formula, case, method, remark, result
non-crystalline HfO2 carrying 6.7 fluorine atoms per nm² of surface, "F atom (bonded to Cl; F-Cl 1.65 Å) of intact adsorbed ClF3, θ = 0.84 nm⁻²", HSE06 ΔSCF on r2SCAN+rVV10 geometries, "its lab check passed, but had no case like this; one small patch, and a learned potential made the glass; the surface is metastable, as it has a lower form; partly dissociated, with a bond stretched by over 18%; at best metastable, as a reacted form is lower; less sure, as electrons probably drifted into a level that the hole pulls down", "core-level F 1s binding energy (from the vacuum level of the adsorbate-free surface, calibrated to one measured line) 691.64 eV"
clean wurtzite ZnO(10-10), "F atom (bonded to 2 Zn of the surface) of reacted ClF3 (split into ClF2 (on O and Zn) and F (on Zn)), θ = 0.75 nm⁻²", HSE06 ΔSCF on r2SCAN+rVV10 geometries, "its lab check passed, but had no case like this; other products may be lower", "core-level F 1s binding energy (from the vacuum level of the adsorbate-free surface, calibrated to one measured line) 688.76 eV"
clean h-La2O3(0001) surface, "F atom (in F4S; bonded to S; F-S 1.58 Å) of reacted SF6 (split into F4S (on La) and 2 × F (on La)), θ = 0.83 nm⁻²", PBEsol ΔSCF on r2SCAN+rVV10 geometries, "its lab check passed, but had no case like this; other products may be lower; a little less sure, as it converged slowly", "core-level F 1s binding energy (from the vacuum level of the adsorbate-free surface, calibrated to one measured line) 692.63 eV"
(101) surface of α-cristobalite SiO2 with a single-silanol density of 4.9 nm⁻², "F atom (in F4HO2W; bonded to W; accepting 2 H bonds from O; one of 4 alike) of the adsorbed product of the step O-WF5* + H2O2 → O-WF4(OOH)* + HF (earlier: WF6 binds at O-H and loses F as HF), θ = 0.61 nm⁻²", r2SCAN ΔSCF on r2SCAN+rVV10 geometries, "its lab check passed, but had no case like this; the product may have lower forms", "core-level F 1s binding energy (from the vacuum level of the adsorbate-free surface, calibrated to one measured line) 691.37 eV"
β-Si3N4(0001) with 6.0 OH and 6.0 NH per nm², "F atom (bonded to Mo; one of 5 alike) of intact adsorbed MoF6, coverage 0.67 per nm²", PBEsol ΔSCF on r2SCAN+rVV10 geometries, "its lab check passed, but had no case like this; the surface is metastable, as it has a lower form; a bond of the surface opens; less sure, as electrons probably drifted into a level that the hole pulls down", "core-level F 1s binding energy (from the vacuum level of the adsorbate-free surface, calibrated to one measured line) 690.04 eV"
bare W(110), "F atom (in F4W; bonded to W, and to W of the surface; F-W 1.98 Å, F-surface W 2.27 Å; one of 2 alike) of the adsorbed product of the step WF5* → WF4* + F* (earlier: WF6 dissociates at its bond to F), coverage 0.88 per nm²", r2SCAN ΔSCF on r2SCAN+rVV10 geometries, "its lab check passed, but had no case like this; the product may have lower forms", "core-level F 1s binding energy (from the Fermi level, calibrated to one measured line) 684.89 eV"
"Si(100)-(2×1):H,NH2 with one of each on every dimer and all NH2 along the same edge of the row", "F atom (bonded to Si; 0.1 Å above the adsorbate-free surface's top heavy atom; one of 3 alike) of intact adsorbed SiF4, θ = 0.85 nm⁻²", r2SCAN ΔSCF on r2SCAN+rVV10 geometries, "its lab check passed, but had no case like this", "core-level F 1s binding energy (from the vacuum level of the adsorbate-free surface, calibrated to one measured line) 690.74 eV"